DFT results

| formula | case | theory | remark | result |
|---|---|---|---|---|
| amorphous Si3N4 film surface with NH2 and NH site densities of 4.3 and 4.3 nm⁻², respectively | Mo(CO)6 adsorbed on a full inhibitor layer of CF3COOH (bound by CF3COOH + NH2* → C2O2F3* + NH3; 3.4 per nm²), less one molecule per cell,, surface cell area 1.16 nm² | transition-state theory on HSE06-D3(BJ)//r2SCAN+rVV10 | not checked against measurements; one patch of a glass that a learned potential made; the slab has a lower form; with estimated vibrations | activation energy of non-dissociative desorption at 250 °C (Arrhenius) 0.55 eV; common logarithm of k_des in s⁻¹ for the molecularly adsorbed species leaving intact at 150 °C 9.8; common logarithm of k_des in s⁻¹ for the molecularly adsorbed species leaving intact at 250 °C 11.1; common logarithm of k_des in s⁻¹ for the molecularly adsorbed species leaving intact at 350 °C 12.0 |
| amorphous Al2O3 with 7.2 OH/nm² | bis(tert-butylimido)bis(dimethylamido)molybdenum adsorbed, surface cell area 2.22 nm² | transition-state theory on optB88-vdW//r2SCAN+rVV10 | not checked against measurements; includes a surface proton's move; one patch of a glass that a learned potential made; the slab has a lower form | activation energy of non-dissociative desorption at 250 °C (Arrhenius) 1.65 eV; common logarithm of k_des in s⁻¹ for the molecularly adsorbed species leaving intact at 150 °C 5.0; common logarithm of k_des in s⁻¹ for the molecularly adsorbed species leaving intact at 250 °C 8.7; common logarithm of k_des in s⁻¹ for the molecularly adsorbed species leaving intact at 350 °C 11.3; common logarithm of k_des in s⁻¹ for the molecularly adsorbed species leaving intact at 450 °C 13.1 |
| amorphous SiO2 with 4.1 OH per nm² | bis(cyclopentadienyl)ruthenium adsorbed on a full inhibitor layer of (dimethylamino)trimethylsilane (bound by SiMe3(NMe2) + H* → SiC3H9* + C2H7N; 2.8 per nm²), less one molecule per cell,, 1.45 nm² cell | transition-state theory on HSE06-D3(BJ)//r2SCAN+rVV10 | not checked against measurements; one patch of a glass that a learned potential made; the slab has a lower form; with estimated vibrations | activation energy of non-dissociative desorption at 250 °C (Arrhenius) 0.67 eV; common logarithm of k_des in s⁻¹ for the molecularly adsorbed species leaving intact at 150 °C 8.3; common logarithm of k_des in s⁻¹ for the molecularly adsorbed species leaving intact at 250 °C 9.9; common logarithm of k_des in s⁻¹ for the molecularly adsorbed species leaving intact at 350 °C 10.9 |
| bare W(110) | MoOF4 adsorbed, 1.13 nm² cell | transition-state theory on optB88-vdW//r2SCAN+rVV10 | not checked against measurements; the adsorbed molecule has a nearly broken bond | activation energy of non-dissociative desorption at 250 °C (Arrhenius) 3.52 eV; common logarithm of k_des in s⁻¹ for the molecularly adsorbed species leaving intact at 150 °C -24.2; common logarithm of k_des in s⁻¹ for the molecularly adsorbed species leaving intact at 250 °C -16.2; common logarithm of k_des in s⁻¹ for the molecularly adsorbed species leaving intact at 350 °C -10.7; common logarithm of k_des in s⁻¹ for the molecularly adsorbed species leaving intact at 450 °C -6.9 |
| amorphous HfO2 with 6.7 OH per nm² | pyrrole adsorbed, 1.19 nm² cell | transition-state theory on optB88-vdW//r2SCAN+rVV10 | not checked against measurements; one patch of a glass that a learned potential made | activation energy of non-dissociative desorption at 250 °C (Arrhenius) 0.77 eV; common logarithm of k_des in s⁻¹ for the molecularly adsorbed species leaving intact at 150 °C 7.4; common logarithm of k_des in s⁻¹ for the molecularly adsorbed species leaving intact at 250 °C 9.2; common logarithm of k_des in s⁻¹ for the molecularly adsorbed species leaving intact at 350 °C 10.4; common logarithm of k_des in s⁻¹ for the molecularly adsorbed species leaving intact at 450 °C 11.2 |
| Ru(0001) (clean surface) | MoO2Cl2 adsorbed on a full inhibitor layer of acetic acid (bound by AcOH → C2H3O2* + ½ H2; 7.6 per nm²), surface cell area 1.57 nm² | transition-state theory on r2SCAN+rVV10 | not checked against measurements; the adsorbed precursor is ionized, so this holds only at about one per cell; with estimated vibrations | activation energy of non-dissociative desorption at 400 °C (Arrhenius) 0.57 eV; log₁₀ of the Arrhenius prefactor for desorption of the intact molecule, in s⁻¹, at 400 °C 16.4; common logarithm of k_des in s⁻¹ for the molecularly adsorbed species leaving intact at 250 °C 10.9; common logarithm of k_des in s⁻¹ for the molecularly adsorbed species leaving intact at 400 °C 12.2; common logarithm of k_des in s⁻¹ for the molecularly adsorbed species leaving intact at 550 °C 12.9 |